DFT-PBEsol gives the Y2Pt6Si (100) surface (C2/m) (9.3 Å slab) an E_vac − E_F of 4.23 eV. PBEsol+D3(BJ) predicts that a (11-20) film of SrHgO2 (about 12 Å thick) has a VBM depth below vacuum of 4.46 eV. DFT (LDA) predicts that the PoGa2Se4 (100) surface (I4/m) (11.3 Å slab) (remark: doubtful: it includes the strain energy of another functional's geometry) has a surface energy per unit area of 0.41 J/m². DFT-PBEsol gives the AuCu2NiSn2 (100) surface (C2/m) (13.0 Å slab) a surface energy per unit area of 0.94 J/m². DFT-r2SCAN predicts that a Hf-on-Zr substitution (Hf_{Zr}) in Mg2ZrNi9 (R-3m) (1 out of 4) has an average DOS within approximately ±0.4 eV of the Fermi level of 0.860 states/eV per atom. DFT (LDA) predicts that the Sc2W2C3 (001) surface (C2/m) (5.2 Å slab) has an E_vac − E_F of 4.80 eV. MS0 predicts that Mg substituting for Al (site 3 of 4) in GaAl2N2P (P3m1) (1 in 16) (remark: doubtful: it includes the strain energy of another functional's geometry) has an energy of substitution of 0.04 eV. PET-OMat-S (machine-learned potential) gives a neutral H interstitial in PtPdNi4 (F-43m) (24-atom cell, from the pure elements) a formation energy E_f of 0.13 eV. DFT-PBEsol predicts that an As-on-Se substitution (As_{Se}) (site 2 of 3) in Mg2CdSe3 (Cc) (1 out of 18) has an energy of substitution of 2.79 eV. MACE-MPA-0 (machine-learned potential) predicts that the neutral S vacancy (V_{S}) (site 3 of 4) in Y2MnS4 (Cmc21) (28-atom simulation cell, with respect to the elemental phases) (remark: not the ground state) has a formation energy E_f of 3.58 eV. DFT-PBEsol predicts that MgPt2Ni (I4/mmm) has a volume per atom of 14.0 Å^3/atom. DFT-r2SCAN predicts that the neutral S vacancy (V_{S}) (site 1 of 2) in Zn7S2Te5 (R3m) (simulation box of 42 atoms) has an average outward breathing displacement of the defect's nearest neighbours of 0.118 Å and a largest displacement magnitude among host-lattice atoms of 0.809 Å. HSE03 gives a neutral Cu vacancy in Ba2CuO2F2 (I4/mmm) (35-atom cell) an average DOS within approximately ±0.4 eV of the Fermi level of 0.101 states/eV per atom. DFT-PBEsol gives a neutral Al vacancy (site 2 of 3) in Ba7Al10 (R-3m) (34-atom cell, Ba-rich) a formation energy E_f of 0.97 eV. DFT-PBEsol gives the Mn4FeNi5 (101) surface (P4/mmm) (10.7 Å slab) a net magnetization of 2.14 μB per atom. DFT-r2SCAN predicts that HfSb2 (P4/nmm) has a unit-cell parameter a of 4.124 Å and a c lattice constant of 8.544 Å. DFT-r2SCAN gives Nb11W (Immm) a unit-cell parameter a of 4.643 Å, a lattice parameter b of 9.301 Å and a c lattice constant of 9.898 Å. SCAN+rVV10 gives the Sr3Bi2 (11-20) surface (P-3m1) (14.1 Å slab) (remark: doubtful: it includes the strain energy of another functional's geometry) a surface energy per unit area of 0.62 J/m². DFT-r2SCAN predicts that YScAl2O6 (Pmn21) has a volume per atom of 9.8 Å^3/atom. DFT-HSE06 predicts that the MoAs2 (010) surface (C2/m) (4.9 Å slab) has an average DOS within approximately ±0.2 eV of the Fermi level of 0.414 states/eV per atom. vdW-DF predicts that Ag substituting for Mg in BaMgGa (P4/nmm) (1 in 8) (remark: doubtful: it includes the strain energy of another functional's geometry) has an energy of substitution of 0.30 eV. rVV10 gives ordered Ba2Si0.5Ge0.5Te4 (Pm) (remark: doubtful) an electron band mass of 0.33 m0. DFT-r2SCAN predicts that the LaGa3Al (100) surface (I4mm) (11.2 Å slab) has a theoretical band gap of 0.00 eV. DFT-PBEsol predicts that the (100) surface of RbAgInCl6 (C2) (10.4 Å film) has an average DOS within approximately ±0.2 eV of the Fermi level of 0.522 states/eV per atom. PBEsol+SOC predicts that Nb substituting for Np in NpAl3 (Pm-3m) (1 in 8) (remark: not the ground state) has an average DOS within approximately ±0.4 eV of the Fermi level of 1.251 states/eV per atom, a total spin magnetic moment of the cell of 23.47 Bohr magnetons, a largest single-site spin moment (m_max) of 3.146 Bohr magnetons and a maximum on-site orbital magnetic moment (absolute value) of 3.082 Bohr magnetons. r2SCAN+D3(BJ)-ATM+SOC predicts that HfTaSnSe6 (Cm) (remark: doubtful: it includes the strain energy of another functional's geometry) has a formation energy per atom of -0.94 eV per atom. r2SCAN+D3(BJ) predicts that a 2D slab of HfSn3S4Se4 (Cm) (2L) has a VBM depth below vacuum of 6.52 eV. r2SCAN+SOC predicts that the (001) surface of V5Ru2 (C2/m) (13.1 Å film) has an E_vac − E_F of 3.81 eV. HLE17 gives the TaV2N (001) surface (C2/m) (8.4 Å slab) (remark: doubtful) an average DOS within approximately ±0.2 eV of the Fermi level of 0.715 states/eV per atom, a spin polarization near E_F of 48.64 % and a largest single-site spin moment (m_max) of 2.718 Bohr magnetons. DFT-HSE06 predicts that the neutral Ta vacancy (V_{Ta}) (6-fold site) in Zr2Ta4C5Si (Pm) (simulation box of 24 atoms) has an average DOS within approximately ±0.4 eV of the Fermi level of 0.228 states/eV per atom. HSEsol predicts that the (100) surface of Pt4Cu5Al (P-1) (8.4 Å film) has an average DOS within approximately ±0.2 eV of the Fermi level of 0.244 states/eV per atom. DFT-HSE06 predicts that the InAu2Sb (11-20) surface (R-3m) (8.3 Å slab) has an E_vac − E_F of 4.55 eV.